Simulation summary

clean (0001) facet of Ru, reaction Hhfac → C5HF6O2* + H* (by C-H scission; Hhfac = hexafluoroacetylacetone (enol)), 1.01 nm² cell by optB88-vdW//r2SCAN+rVV10 (remark: not checked against measurements) → reaction energy from the separated reactants to the adsorbed products -2.10 eV